Calculated properties

AgMn2Se4 (Fd-3m) was studied in DFT-r2SCAN, where its states at the Fermi level equals 0.38 per eV per atom.
Within DFT-r2SCAN, V₂Cr₂Mn (Cmcm, no. 63) is found to have a states at the Fermi level of 0.50 per eV per atom.